Computed values

At the DFT-PBEsol level, IrLi2S3 (C2/m, no. 12) shows a mean distance d_avg of the 4 nearest atoms from the S site of 2.426 Å.
According to DFT-PBE, CuCd2GaS4 (Cm) has a mean distance d_avg of the 4 nearest atoms from the S site of 2.455 Å.
According to DFT (r2SCAN), MgCd2ZnS4 (Cm) has a mean distance d_avg of the 4 nearest atoms from the S site of 2.472 Å.
According to DFT-PBE, Zn5MgS6 (Cm, no. 8) has a mean distance d_avg of the 4 nearest atoms from the S site of 2.378 Å.